Relaxed structures from a DFT study of the reaction H2(g) + C2H5* → H* + C2H6(g) (exchange with a surface group; the molecule's H atom bonds to the surface group's C atom, and the rest of the molecule stays on the surface) at a surface In atom on otherwise clean InN(11-20)

They can include metastable forms and reference structures, such as a clean host or a free molecule. Learned potentials proposed many of the starting structures, and made any amorphous part.

A slab (C2H24In40N40), relaxed in r2SCAN+rVV10 with the first 32 atoms held:
106
Lattice="12.2549 0 0 0 11.4112 0 0 0 25" pbc="T T F"
H 4.277 2.294 6
H 10.405 2.294 6
H 1.85 5.147 6
H 7.978 5.147 6
H 4.277 8 6
H 10.405 8 6
H 1.85 10.852 6
H 7.978 10.852 6
H 1.5 2.487 6.607
H 7.627 2.487 6.607
H 4.628 5.34 6.607
H 10.755 5.34 6.607
H 1.5 8.193 6.607
H 7.627 8.193 6.607
H 4.628 11.046 6.607
H 10.755 11.046 6.607
In 1.021 0 7.436
In 7.149 0 7.436
N 1.021 2.165 7.436
N 7.149 2.165 7.436
In 5.106 2.853 7.436
In 11.234 2.853 7.436
N 5.106 5.018 7.436
N 11.234 5.018 7.436
In 1.021 5.706 7.436
In 7.149 5.706 7.436
N 1.021 7.87 7.436
N 7.149 7.87 7.436
In 5.106 8.558 7.436
In 11.234 8.558 7.436
N 5.106 10.723 7.436
N 11.234 10.723 7.436
In 4.055 0.038 9.19
In 10.182 0.037 9.193
N 4.11 2.201 9.228
N 10.239 2.201 9.23
In 2.07 2.894 9.194
In 8.198 2.899 9.197
N 2.018 5.056 9.232
N 8.128 5.06 9.245
In 4.062 5.744 9.197
In 10.173 5.741 9.193
N 4.109 7.905 9.229
N 10.24 7.903 9.228
In 2.068 8.595 9.196
In 8.198 8.593 9.192
N 2.015 10.759 9.229
N 8.143 10.757 9.225
In 0.999 0.048 10.972
In 7.14 0.041 10.977
N 1.047 2.217 10.968
N 7.182 2.21 10.974
In 5.138 2.891 10.963
In 11.25 2.897 10.977
N 5.091 5.056 10.974
N 11.205 5.063 10.965
In 0.997 5.752 10.976
In 7.14 5.756 11.032
N 1.039 7.918 10.966
N 7.168 7.919 10.953
In 5.13 8.612 10.967
In 11.244 8.6 10.979
N 5.085 10.779 10.96
N 11.21 10.768 10.963
In 4.082 5.774 12.737
N 4.079 7.916 12.746
N 8.174 10.732 12.742
In 4.066 0.035 12.777
In 10.191 0.03 12.781
N 4.093 2.209 12.753
N 10.223 2.191 12.762
In 2.061 2.9 12.782
In 8.202 2.913 12.788
N 2.056 5.061 12.76
N 8.12 5.065 12.812
In 10.162 5.729 12.776
N 10.216 7.894 12.762
In 2.054 8.607 12.78
In 8.171 8.56 12.789
N 2.034 10.766 12.753
In 6.99 0.125 14.32
In 0.844 0.173 14.33
In 5.319 2.937 14.314
In 11.419 3.016 14.331
In 0.822 5.887 14.303
In 5.311 8.725 14.301
In 11.404 8.728 14.332
N 7.213 2.172 14.547
N 5.15 5.042 14.479
N 11.195 5.053 14.523
N 1.059 7.921 14.546
N 7.166 7.887 14.52
N 5.065 10.77 14.53
N 11.197 10.77 14.546
N 1.075 2.214 14.551
In 7.288 5.788 14.732
H 4.638 5.309 15.322
H 8.035 9.8 16.018
H 8.335 10.425 16.32
H 8.613 4.106 16.395
C 8.127 5.061 16.604
H 9.969 6.198 16.58
C 9.093 6.068 17.222
H 7.287 4.848 17.272
H 8.626 7.047 17.36
H 9.456 5.736 18.201

A slab (H18In40N40), relaxed in r2SCAN+rVV10 with the first 32 atoms held:
98
Lattice="12.2549 0 0 0 11.4112 0 0 0 25" pbc="T T F"
H 4.277 2.294 6
H 10.405 2.294 6
H 1.85 5.147 6
H 7.978 5.147 6
H 4.277 8 6
H 10.405 8 6
H 1.85 10.852 6
H 7.978 10.852 6
H 1.5 2.487 6.607
H 7.627 2.487 6.607
H 4.628 5.34 6.607
H 10.755 5.34 6.607
H 1.5 8.193 6.607
H 7.627 8.193 6.607
H 4.628 11.046 6.607
H 10.755 11.046 6.607
In 1.021 0 7.436
In 7.149 0 7.436
N 1.021 2.165 7.436
N 7.149 2.165 7.436
In 5.106 2.853 7.436
In 11.234 2.853 7.436
N 5.106 5.018 7.436
N 11.234 5.018 7.436
In 1.021 5.706 7.436
In 7.149 5.706 7.436
N 1.021 7.87 7.436
N 7.149 7.87 7.436
In 5.106 8.558 7.436
In 11.234 8.558 7.436
N 5.106 10.723 7.436
N 11.234 10.723 7.436
In 4.055 0.03 9.193
In 10.186 0.035 9.193
N 4.109 2.198 9.227
N 10.239 2.199 9.229
In 2.07 2.892 9.194
In 8.2 2.888 9.195
N 8.141 5.049 9.231
N 2.014 5.055 9.236
In 10.181 5.748 9.191
In 4.055 5.755 9.194
N 4.123 7.913 9.245
N 10.236 7.908 9.226
In 2.076 8.592 9.199
In 8.193 8.598 9.194
N 2.015 10.756 9.228
N 8.146 10.762 9.225
In 1.008 0.042 10.977
In 7.127 0.047 10.965
N 1.045 2.214 10.965
N 7.17 2.216 10.968
In 5.121 2.887 10.97
In 11.251 2.899 10.973
N 5.077 5.056 10.982
N 11.198 5.065 10.968
In 0.991 5.754 10.98
In 7.125 5.758 10.966
N 1.037 7.917 10.967
N 7.164 7.915 10.953
In 5.119 8.608 11.033
In 11.241 8.599 10.98
N 5.084 10.775 10.956
N 11.217 10.768 10.959
N 4.077 2.181 12.749
In 4.028 5.802 12.723
N 10.177 7.903 12.747
N 8.183 10.768 12.727
In 10.203 0.042 12.771
N 10.22 2.203 12.755
In 2.051 2.885 12.786
In 8.188 2.868 12.791
N 2.028 5.048 12.777
N 8.127 5.03 12.762
In 10.168 5.745 12.777
N 4.102 7.931 12.8
In 2.067 8.593 12.79
In 8.136 8.616 12.783
N 2.035 10.757 12.76
In 4.083 11.397 12.794
In 6.974 0.078 14.322
In 0.844 0.16 14.338
In 5.299 2.855 14.322
In 11.411 3.015 14.336
In 0.797 5.89 14.323
In 7.049 5.974 14.319
In 11.372 8.737 14.313
N 5.135 4.981 14.47
N 11.162 5.052 14.538
N 1.015 7.922 14.525
N 7.103 7.991 14.513
N 5.071 10.75 14.54
N 11.186 10.779 14.542
N 7.214 2.148 14.558
N 1.061 2.206 14.553
In 5.05 8.639 14.722
H 4.664 5.334 15.306
H 4.253 7.786 16.018
